DFT results

When C7H6N2S [P2_1/m] is calculated with r2SCAN+rVV10, the effective mass of holes at an angle of 3° to [10−1] is 2.6 m_0, the effective mass of holes at an angle of 25° to [101] is 9.6 m_0 and the m*h,b is 12 m_0.
We ran r2SCAN+rVV10 on C14H11NO3S [P-1] and found that its hole effective mass at 5° from the b axis is 6.1 m_0 and its hole eff. mass (11° from ab-plane normal) is 29 m_0.
When Cm2S3 [Pnma] is calculated with r²SCAN, the mh* along c is 0.57 m_0, the a-axis hole effective mass is 1.2 m_0 and the m*h,b is 1.7 m_0.
When RbSeO3F [Pnma] is calculated with r²SCAN, the m*h,b is 14 m_0, the a-axis hole effective mass is 19 m_0 and the mh* along c is 21 m_0.
We ran r2SCAN+rVV10 on Tl(NO3)3·3H2O [R-3] and found that its hole effective mass mh* in the (001) plane is 23 m_0.
We ran r²SCAN on LaZnPO [P4/nmm] and found that its hole effective mass mh* in the (001) plane is 0.38 m_0 and its mh* along c is 2.6 m_0.
We ran r2SCAN+U on NaV2O5 [Pmmn] and found that its a-axis hole effective mass is 2.8 m_0 and its m*h,b is 8.0 m_0.
We ran r2SCAN+rVV10 on CsPtO2 [Cmcm] and found that its mh* along c is 0.56 m_0.
We ran r2SCAN+rVV10 on Eu4BiI5 [C2/m] and found that its m*h,b is 1.2 m_0 and its hole effective mass at 5° from the c axis is 23 m_0.
We ran r²SCAN on Ca3WO5Cl2 [Pnma] and found that its m*h,b is 1.2 m_0 and its mh* along c is 2.0 m_0.
We ran r2SCAN+rVV10 on C15H12ClNO2 [C2] and found that its m*h,b is 21 m_0 and its hole eff. mass (11° from ab-plane normal) is 26 m_0.
We ran r2SCAN+rVV10 on C13H11Br2NO3S2 [P-1] and found that its hole effective mass at 8° from the b axis is 2.8 m_0, its effective mass of holes at an angle of 15° to [10−1] is 5.1 m_0 and its effective mass of holes at an angle of 22° to [101] is 9.6 m_0.
We ran r2SCAN+rVV10 on C8H8O2 [P-1] and found that its hole effective mass along [110] is 0.96 m_0 and its effective mass of holes at an angle of 2° to [1−10] is 22 m_0.
When NaPdBr4 [P2_1/c] is calculated with r2SCAN+rVV10, the hole effective mass at 2° from the c axis is 6.0 m_0 and the m*h,b is 7.7 m_0.
When RbMgNpTe3 [Cmcm] is calculated with r2SCAN+rVV10, the a-axis hole effective mass is 0.24 m_0, the m*h,b is 4.0 m_0 and the mh* along c is 19 m_0.
When Mg2CoNpO6 [R3] is calculated with r2SCAN+U, the hole effective mass mh* in the (001) plane is 33 m_0 and the mh* along c is 31 m_0.
We ran r2SCAN+rVV10 on K3PS4 [Pnma] and found that its m*h,b is 1.6 m_0, its a-axis hole effective mass is 2.5 m_0 and its mh* along c is 3.0 m_0.
We ran r2SCAN+rVV10 on C15H14N2OS [P-1] and found that its effective mass of holes at an angle of 3° to [011] is 14 m_0.
We ran r2SCAN+rVV10 on ZrSeS [Pmn2_1] and found that its mh* along c is 0.46 m_0, its a-axis hole effective mass is 0.61 m_0 and its m*h,b is 1.1 m_0.
When LiGeVTe3 [P2_1/m] is calculated with r2SCAN+rVV10, the m*h,b is 0.89 m_0, the hole eff. mass (2° from ab-plane normal) is 1.9 m_0 and the hole eff. mass (2° from a) is 3.5 m_0.
We ran r2SCAN+U+rVV10 on Mn3Ga2Br8 [C2/m] and found that its hole eff. mass (19° from a) is 1.2 m_0, its m*h,b is 2.1 m_0 and its hole eff. mass (19° from ab-plane normal) is 2.6 m_0.
We ran r2SCAN+rVV10 on MgAl2Se4 [I-4] and found that its hole effective mass mh* in the (001) plane is 2.4 m_0 and its mh* along c is 1.8 m_0.
When SrTaO2N [Ama2] is calculated with r²SCAN, the a-axis hole effective mass is 0.67 m_0, the m*h,b is 0.98 m_0 and the mh* along c is 34 m_0.
When CaIr(BO3)2 [R-3] is calculated with r²SCAN, the hole effective mass mh* in the (001) plane is 7.8 m_0 and the mh* along c is 8.5 m_0.